We ran DFT (LDA) on ordered Hg0.5Mg0.5S (P3m1) and found that its direction-averaged hole mass m_h (harmonic mean) is 0.240 m0.
When Al2InGaO6 (R3) is calculated with DFT-PBE, the direction-averaged hole mass m_h (harmonic mean) is 1.681 m0.
When Al4As3P (P-43m) is calculated with DFT-PBEsol, the direction-averaged hole mass m_h (harmonic mean) is 0.246 m0.
We ran DFT-PBE on a 2D sheet of InGa2Se2S (Cm) (1 layer thick) and found that its direction-averaged hole mass m_h (harmonic mean) is 2.541 m0.
When Sr2SnTiO6 (Fm-3m) is calculated with DFT-PBE (remark: doubtful), the direction-averaged hole mass m_h (harmonic mean) is 1.146 m0.
When ZnCd5S2Se4 (R3) is calculated with DFT (r2SCAN), the direction-averaged hole mass m_h (harmonic mean) is 0.306 m0 and the alloy formation enthalpy from the R3 parent compounds Cd3SSe2 and Zn3SSe2 is 1.729 meV atom⁻¹.
When ordered Sn0.25Si0.75S2 (C2) is calculated with revPBE, the direction-averaged hole mass m_h (harmonic mean) is 1.746 m0 and the alloy formation enthalpy from the I-42d parent compounds SnS2 and SiS2 is -2.927 meV atom⁻¹.
We ran DFT-PBE on Cu3NbSeS3 (R3m) and found that its direction-averaged hole mass m_h (harmonic mean) is 0.762 m0, its G_Hill is 24.68 GPa, its polycrystalline Young's modulus (Hill) is 60.89 GPa, its highest phonon frequency at q = 0 for the cell used in the calculation is 415.1 1/cm, its alloy formation enthalpy from the P-43m parent compounds Cu3NbS4 and Cu3NbSe4 is -2.491 meV atom⁻¹ and its VRH Poisson's ratio is 0.233.
We ran DFT (r2SCAN) on B6PN5 (P31m) and found that its direction-averaged hole mass m_h (harmonic mean) is 0.634 m0.